Simulation summary

We ran DFT-r2SCAN on tetragonal La2Rh5C3 (space group No. 127) and found that its reflectivity at 450 nm is 46 %, its reflectivity at 550 nm is 48 %, its reflectivity at 633 nm is 53 % and its reflectivity at 650 nm is 54 %.
When monoclinic Ba2Ni4CuSi4 (space group No. 12) is calculated with DFT-r2SCAN, the reflectivity at 450 nm is 40 %, the reflectivity at 550 nm is 46 %, the reflectivity at 633 nm is 52 % and the reflectivity at 650 nm is 53 %.
We ran DFT-r2SCAN on trigonal Mg2HfPt3 (space group No. 164) and found that its reflectivity at 450 nm is 40 %, its reflectivity at 550 nm is 62 %, its reflectivity at 633 nm is 73 % and its reflectivity at 650 nm is 74 %.
When tetragonal Fe2Rh4ZnGa (space group No. 123) is calculated with DFT-r2SCAN, the reflectivity at 450 nm is 62 %, the reflectivity at 550 nm is 59 %, the reflectivity at 633 nm is 57 % and the reflectivity at 650 nm is 57 %.
We ran DFT-r2SCAN on tetragonal Mn2Co2IrPtGa2 (space group No. 115) and found that its reflectivity at 450 nm is 48 %, its reflectivity at 550 nm is 47 %, its reflectivity at 633 nm is 43 % and its reflectivity at 650 nm is 42 %.
When cubic MgVFe4 (space group No. 216) is calculated with DFT-r2SCAN, the reflectivity at 450 nm is 60 %, the reflectivity at 550 nm is 56 %, the reflectivity at 633 nm is 60 % and the reflectivity at 650 nm is 59 %.
We ran DFT-r2SCAN on Nb2MnCo9 (space group P4/mmm) and found that its reflectivity at 450 nm is 63 %, its reflectivity at 550 nm is 62 %, its reflectivity at 633 nm is 62 % and its reflectivity at 650 nm is 62 %.
When CaCuAuSi2 (space group I-4m2) is calculated with DFT-r2SCAN, the reflectivity at 450 nm is 41 %, the reflectivity at 550 nm is 37 %, the reflectivity at 633 nm is 36 % and the reflectivity at 650 nm is 38 %.
When CeEuP2 (space group R-3m) is calculated with r²SCAN+rVV10, the reflectivity at 450 nm is 36 %, the reflectivity at 550 nm is 40 %, the reflectivity at 633 nm is 43 % and the reflectivity at 650 nm is 42 %.
We ran r²SCAN+rVV10 on tetragonal Sr2RhPd3Bi4 (space group No. 115) and found that its reflectivity at 450 nm is 37 %, its reflectivity at 550 nm is 35 %, its reflectivity at 633 nm is 56 % and its reflectivity at 650 nm is 58 %.
When rhombohedral PaSc3Ru3 (space group No. 160) is calculated with DFT-r2SCAN, the reflectivity at 450 nm is 51 %, the reflectivity at 550 nm is 53 %, the reflectivity at 633 nm is 53 % and the reflectivity at 650 nm is 52 %.
When tetragonal EuGdH4 (space group No. 123) is calculated with DFT-r2SCAN, the reflectivity at 450 nm is 14 %, the reflectivity at 550 nm is 15 %, the reflectivity at 633 nm is 17 % and the reflectivity at 650 nm is 18 %.
When rhombohedral Sc2IrAl3 (space group No. 166) is calculated with DFT-r2SCAN, the reflectivity at 450 nm is 41 %, the reflectivity at 550 nm is 58 %, the reflectivity at 633 nm is 56 % and the reflectivity at 650 nm is 55 %.
We ran DFT-r2SCAN on cubic BaSrBiMgO6 (space group No. 216) and found that its reflectivity at 450 nm is 11 %, its reflectivity at 550 nm is 7 %, its reflectivity at 633 nm is 5 % and its reflectivity at 650 nm is 4 %.
When monoclinic Ca2Au2In3Al (space group No. 8) is calculated with DFT-r2SCAN, the reflectivity at 450 nm is 62 %, the reflectivity at 550 nm is 56 %, the reflectivity at 633 nm is 56 % and the reflectivity at 650 nm is 56 %.
When tetragonal Tl4As (space group No. 125) is calculated with r²SCAN+rVV10, the reflectivity at 450 nm is 63 %, the reflectivity at 550 nm is 59 %, the reflectivity at 633 nm is 61 % and the reflectivity at 650 nm is 61 %.